Computed values

Within r²SCAN, O interstitial in amorphous In-Ga-O (In:Ga = 3:1) (charge -2, as an oxide ion, with O bonded to Ga at 1.78 Å, In at 2.08 Å, In at 2.12 Å) (remark: a learned potential made the glass) is found to have a highest harmonic LVM wavenumber of the defect in a rigid host of 748 1/cm and a q$_{Bader}$ of that O of -1.28 e.
an H2O impurity (one molecule, intact or as two OH) in amorphous 2:1:3 In-Ga-Zn oxide (charge 0, as two hydroxyls, with O bonded to Zn at 2.16 Å, In at 2.19 Å, Zn at 2.29 Å, and O bonded to Zn at 2.02 Å, Zn at 2.16 Å, In at 2.16 Å) was studied in r²SCAN (remark: a learned potential made the glass), where its highest harmonic LVM wavenumber of the defect in a rigid host equals 3473 1/cm and its average net Bader charge on that O equals -1.27 e.
Within r²SCAN, fluorine substituting for oxygen in amorphous indium gallium zinc oxide (In:Ga:Zn = 4:1:1) (charge -1, as a fluoride ion, with two electrons trapped near it, with F bonded to Ga at 2.04 Å, In at 2.26 Å, In at 2.38 Å) (remark: a learned potential made the glass; in a larger cell the conduction band may take its electrons) is found to have a highest harmonic LVM wavenumber of the defect in a rigid host of 352 1/cm and a q$_{Bader}$ of that F of -0.81 e.
interstitial Cl in amorphous Ga2O3 (charge -1, as a chloride ion, with Cl bonded to Ga at 2.24 Å, Ga at 2.67 Å) was studied in r²SCAN (remark: a learned potential made the glass), where its highest harmonic LVM wavenumber of the defect in a rigid host equals 306 1/cm and its q$_{Bader}$ of that Cl equals -0.66 e.
interstitial F in amorphous In-Ga-Zn oxide (In:Ga:Zn = 3:1:2) (charge -1, as a fluoride ion, with F bonded to Ga at 2.06 Å, In at 2.07 Å, Zn at 2.35 Å) was studied in r²SCAN (remark: a learned potential made the glass), where its highest harmonic LVM wavenumber of the defect in a rigid host equals 494 1/cm and its q$_{Bader}$ of that F equals -0.81 e.
Within r²SCAN, amorphous indium gallium oxide (1:2 In:Ga) with one O replaced by Cl (charge -1, as a chloride ion, with two electrons trapped near it, with Cl bonded to Ga at 2.37 Å, In at 2.70 Å) (remark: a learned potential made the glass) is found to have a highest harmonic LVM wavenumber of the defect in a rigid host of 244 1/cm and a q$_{Bader}$ of that Cl of -0.68 e.
amorphous gallium zinc oxide (5:1 Ga:Zn) with one O replaced by N (charge -1, as a nitride ion, with N bonded to Ga at 1.86 Å, Ga at 1.87 Å, Ga at 1.91 Å, Ga at 2.16 Å) was studied in r²SCAN (remark: a learned potential made the glass), where its highest harmonic LVM wavenumber of the defect in a rigid host equals 809 1/cm and its q$_{Bader}$ of that N equals -1.66 e.
Within r²SCAN, an H2O impurity (one molecule, intact or as two OH) in amorphous 1:1:2 In-Ga-Zn oxide (charge 0, as two hydroxyls, with O bonded to Ga at 1.91 Å, In at 2.13 Å, and O bonded to Zn at 1.98 Å, In at 2.21 Å) (remark: a learned potential made the glass) is found to have a highest harmonic LVM wavenumber of the defect in a rigid host of 3263 1/cm and an average net Bader charge on that O of -1.29 e.
amorphous gallium zinc oxide (1:1 Ga:Zn) with one O replaced by Cl (charge +1, as a chloride ion, with Cl bonded to Zn at 2.46 Å, Ga at 2.54 Å, Zn at 2.58 Å, Zn at 2.81 Å) was studied in r²SCAN (remark: a learned potential made the glass), where its highest harmonic LVM wavenumber of the defect in a rigid host equals 226 1/cm and its q$_{Bader}$ of that Cl equals -0.65 e.
Within r²SCAN, F interstitial in amorphous In-Zn-O (In:Zn = 2:1) (charge -1, as a fluoride ion, with F bonded to Zn at 1.99 Å, Zn at 2.17 Å, In at 2.55 Å) (remark: a learned potential made the glass) is found to have a highest harmonic LVM wavenumber of the defect in a rigid host of 368 1/cm and a q$_{Bader}$ of that F of -0.81 e.
substitutional F at the O site in amorphous InGaZnO$_{4}$ (charge +1, as a fluoride ion, with F bonded to Zn at 2.03 Å, In at 2.23 Å, In at 2.34 Å, In at 2.62 Å) was studied in r²SCAN (remark: a learned potential made the glass), where its highest harmonic LVM wavenumber of the defect in a rigid host equals 395 1/cm and its q$_{Bader}$ of that F equals -0.80 e.
Within r²SCAN, a-In-Ga-Zn-O (In:Ga:Zn = 5:1:3) containing an O_i defect (charge -2, as an oxide ion, with O bonded to Zn at 2.01 Å, Ga at 2.02 Å, In at 2.11 Å, In at 2.12 Å) (remark: a learned potential made the glass) is found to have a highest harmonic LVM wavenumber of the defect in a rigid host of 565 1/cm and a q$_{Bader}$ of that O of -1.28 e.
fluorine substituting for oxygen in amorphous indium gallium zinc oxide (In:Ga:Zn = 3:1:1) (charge -1, as a fluoride ion, with two electrons trapped near it, with F bonded to Zn at 1.98 Å, In at 2.22 Å) was studied in r²SCAN (remark: a learned potential made the glass; the ion has left its site, so it's more like an interstitial near a neutral vacancy; in a larger cell the conduction band may take its electrons), where its highest harmonic LVM wavenumber of the defect in a rigid host equals 395 1/cm and its q$_{Bader}$ of that F equals -0.81 e.
Within r²SCAN, amorphous indium zinc oxide (1:2 In:Zn) with one O replaced by Cl (charge -1, as a chloride ion, with two electrons trapped near it, with Cl bonded to Zn at 2.27 Å, Zn at 2.50 Å, In at 2.92 Å) (remark: a learned potential made the glass; the ion has left its site, so it's more like an interstitial near a neutral vacancy; in a larger cell the conduction band may take its electrons) is found to have a highest harmonic LVM wavenumber of the defect in a rigid host of 284 1/cm and a q$_{Bader}$ of that Cl of -0.69 e.
Within r²SCAN, interstitial F in amorphous In-Ga oxide (In:Ga = 1:5) (charge -1, as a fluoride ion, with F bonded to Ga at 1.98 Å, Ga at 2.01 Å) (remark: a learned potential made the glass) is found to have a highest harmonic LVM wavenumber of the defect in a rigid host of 381 1/cm and a q$_{Bader}$ of that F of -0.80 e.
a-In-Ga-Zn-O (In:Ga:Zn = 1:4:1) containing an Cl_i defect (charge -1, as a chloride ion, with Cl bonded to Ga at 2.29 Å) was studied in r²SCAN (remark: a learned potential made the glass), where its highest harmonic LVM wavenumber of the defect in a rigid host equals 288 1/cm and its q$_{Bader}$ of that Cl equals -0.66 e.